Computed values

rhombohedral Mg$_2$InGa$_3$O$_8$ (R$\bar{3}$m) ((0001)-plane biaxial strain: -1.6%) was studied in r2SCAN meta-GGA, where its electron effective mass m* equals 0.30 m_e.
tetragonal NaLaHf$_2$O$_6$ (I$\bar{4}$2m) was studied in DFT (PBE) (remark: doubtful), where its electron effective mass m* equals 1.03 m_e.
orthorhombic NaAsF$_4$ (Cmmm) was studied in DFT (PBEsol), where its electron effective mass m* equals 1.09 m_e.
orthorhombic Pb$_2$ZrTiO$_6$ (Pmm2) ((001)-plane biaxial strain: -1.5%) was studied in DFT (PBEsol) (remark: doubtful), where its electron effective mass m* equals 1.04 m_e.
SnSi4C5 (I-4m2) was studied in r2SCAN meta-GGA, where its electron effective mass m* equals 0.30 m_e.
Within DFT (PBEsol), Cs3ZnCl5 (I4/mcm) is found to have an electron effective mass m* of 0.42 m_e.
Within r2SCAN meta-GGA, B1 CaS ((001)-plane biaxial strain: +0.75%) (remark: doubtful) is found to have an electron effective mass m* of 0.43 m_e.
Within DFT (PBE), trigonal LuF$_3$ (P$\bar{3}$m1) ((0001)-plane biaxial strain: +2.4%) is found to have an electron effective mass m* of 0.52 m_e.
Within DFT-LDA, tetragonal SrCaZrTiO$_6$ (P$\bar{4}$2c) (+2% strain applied along the [001] axis) is found to have an electron effective mass m* of 1.11 m_e.
Within r2SCAN meta-GGA, tetragonal Ba$_2$ZrTiO$_6$ (P4/mmm) is found to have an electron effective mass m* of 0.69 m_e.
SiGe3O8 (C2) (-1% uniaxial strain along [010]) was studied in DFT (PBEsol), where its electron effective mass m* equals 0.50 m_e.
LaAlNb2O8 (Cm) was studied in r2SCAN meta-GGA, where its electron effective mass m* equals 1.27 m_e.